Computed values

Formula & System & Functional & Remark & Result \\
\hline
clean a-InGaZnO$_{4}$ slab & C atom (bonded to 3 H and N; one of 2 alike) of intact adsorbed SiMe3(NMe2), θ = 0.86 nm⁻² & r²SCAN ΔSCF on r²SCAN+rVV10 geometries & not checked against measurements; one small patch, and a learned potential made the glass & C 1s core-level shift relative to C bonded to 3 H and one N in gas-phase SiMe3(NMe2) 0.39 eV; ΔBE_initial(C 1s) vs. C bonded to 3 H and N in SiMe3(NMe2)(g) 1.68 eV; final-state (relaxation) part of the C 1s binding-energy shift vs C bound to 3 H and one N in gaseous (dimethylamino)trimethylsilane -1.29 eV \\
clean monoclinic HfO$_{2}$(001) surface & C atom (bonded to 2 C and N) of intact adsorbed aniline, θ = 0.95 nm⁻² & r²SCAN ΔSCF on r²SCAN+rVV10 geometries & not checked against measurements; the surface is metastable, as it has a lower form & C 1s core-level shift (CLS) referenced to C bonded to N and 2 C atoms in gas-phase PhNH2 0.17 eV; initial-state part of the C 1s shift (relative to C bonded to N and 2 C in gaseous aniline) 1.33 eV; final-state (screening) part of the C 1s shift (relative to C bonded to N and 2 C in gaseous aniline) -1.16 eV \\